monoclinic YAu4(001) (space group C2/m, #12), slab thickness = 9.4 Å / HSE06 hybrid DFT (remark: doubtful: it includes the strain energy of another functional's geometry) / γ_surf: 1.1 J/m²
monoclinic Mo15Si2Sb10 (space group Cm, #8), middle pair / PET-OMat-S (machine-learned potential) / pair binding energy (negative = bound): -0.064 eV
triclinic SnGe3Si (space group P1, #1), neutral V_Ge (next to 4 Sn), supercell size: 30 atoms, reference: pure elements / HSE06 hybrid DFT (remark: doubtful: it includes the strain energy of another functional's geometry) / E_f: 1.4 eV
orthorhombic Ba2CuO3 (space group Immm, #71), Ta_Cu, substitution level 1/5 / HSE12s / N(E) within ~0.4 eV of E_F: 0.109 states/eV per atom
trigonal BaBi2O6(10-11) (space group P-31m, #162), slab thickness = 7.4 Å / HSE06 hybrid DFT / computed direct band gap: 2.874 eV; vs expt.: bulk BaBi2O6 (P-31m): optical gap = 2.6 eV (diffuse reflectance)
perovskite NaOsO3(100), slab thickness = 10.7 Å / HSEsol+SOC (remark: doubtful: it includes the strain energy of another functional's geometry) / γ_surf: 1.4 J/m²
W5Ag (space group Cmmm), (100) surface, 9.1 Å film / r2SCAN+SOC / γ_surf: 2.8 J/m²
orthorhombic Ti4FeNi (space group Cmmm, #65) / EAM (force field) / lowest zone-center optical phonon frequency (negative if imaginary): 68.86 cm⁻¹
BeSe (space group P-3m1) / HSE06+D3 / compression modulus: 32 GPa; vs expt.: BeSe (F-43m): bulk modulus = 92.2 GPa
monoclinic CuIn3(110) (space group P21/m, #11), slab thickness = 7.1 Å / HSE06 hybrid DFT / computed bandgap: 0.0 eV
monoclinic Ga2Ti2O7 (space group P21/c, #14), Zn_Ga, substitution level 1/8 / HSE06 hybrid DFT / lattice parameter a: 5.197 Å / b-axis lattice constant: 9.830 Å / c-axis lattice parameter: 5.467 Å / avg. dopant–NN distance (5 neighbors): 2.051 Å / ΔV_atom/V_atom: -1.003 %
trigonal MgLaNi2Si2 (space group P-3m1, #164), neutral V_Si, supercell size: 24 atoms, reference: pure elements / r2SCAN meta-GGA / E_f: 2.1 eV